DFT results

With HSE06, we obtain for In on Si's site next to interstitial Fe in diamond cubic Si in Fd-3m (charge +1, spin 2, about Cs symmetry, nucleus: Si with 4 Si at 2.35 to 2.40 Å and 1 Fe at 2.74 Å, 2.74 Å from the atom with the most spin, mean of 2 alike) (remark: the isotropic part lacks core polarization) a ²⁹Si principal hyperfine coupling constant (smallest in magnitude) of -3.38 MHz, an intermediate-magnitude principal value of the ²⁹Si hyperfine tensor of -4.49 MHz and a ²⁹Si principal hyperfine coupling constant of largest magnitude of -6.37 MHz.